First-principles data

With rSCAN, we obtain for CaPb2 [P6_3/mmc] a density of states within about 0.4 eV of the Fermi level of 0.390 states/eV per atom.

Calculations on CrTi6C4Al [P-6m2] ((0001) biaxial strain, ε = -0.5%) with GGA-PBEsol yield a density of states within about 0.4 eV of the Fermi level of 0.457 states/eV per atom, a spin polarisation near the Fermi level of 5.14 % and a largest spin moment on one atom of 2.502 μB.

With r²SCAN, we obtain for Th3Cd5 [Cmcm] (in the Th3Tl5 lattice) a density of states within about 0.4 eV of the Fermi level of 0.982 states/eV per atom.

With r²SCAN, we obtain for T2-V5B2Si (+1% strain applied along the [110] axis) a density of states within about 0.4 eV of the Fermi level of 0.434 states/eV per atom, an energy relative to the unstrained cell of 1.446 meV/atom and a uniaxial stress, positive in tension of 4.158 GPa.

With PBE+D3(BJ), we obtain for PbIn4Te7 [P-3m1] a density of states within about 0.4 eV of the Fermi level of 0.332 states/eV per atom.

Calculations on Hf2ZrC3 [P2_1/m] with GGA-PBEsol yield a density of states within about 0.4 eV of the Fermi level of 0.146 states/eV per atom and an energy relative to the P2/m order of -0.589 meV/atom.

With TPSS, we obtain for TiTaNbC3 [P3m1] a density of states within about 0.4 eV of the Fermi level of 0.320 states/eV per atom.

With r2SCAN+rVV10, we obtain for black arsenic (at 2 GPa) a density of states within about 0.4 eV of the Fermi level of 0.105 states/eV per atom.